Calculated properties

[PBE+D3(BJ)] CdO4Sn3 (Amm2): volume = 17.2 Å³ per atom
[PBEsol] Sr2AuC (Cmcm), (001) surface, 10.0 Å film: surface energy = 0.57 J/m²
[PET-MAD-S 1.6 (machine-learned potential)] CdPbS2 (R-3m), Sb_Pb, substitution level 1/7: substitution energy = 1.30 eV
[LDA] ordered Si2.5Ge0.5C2 (Cm): density of states within about 0.4 eV of the Fermi level = 0.085 states/eV per atom
[PBEsol] InLa2Ni2 (P4/mbm), V_In^{0}, supercell size: 30 atoms: mean outward shift of the defect site's first shell of neighbours = 0.065 Å, largest shift of a host atom = 0.314 Å
[AM05] CFe6Ga2 (P4/mmm), Zn_Ga, 25% Zn doping: density of states within about 0.4 eV of the Fermi level = 0.853 states/eV per atom, spin polarisation near the Fermi level = -44.60 %, net spin moment of the cell = 21 μB, largest spin moment on one atom = 1.984 μB
[SevenNet-l3i5+D3(BJ) (machine-learned potential)] O4ScTa (I-4m2): formation energy = -3.20 eV per atom
[PBE] Ge2NiPd (Pmn2_1), (100) facet, 7.1 Å thick: mean distance to the nearest neighbour = 2.393 Å, distance between the film's outermost nuclei = 5.180 Å, shortest distance between two atoms = 2.312 Å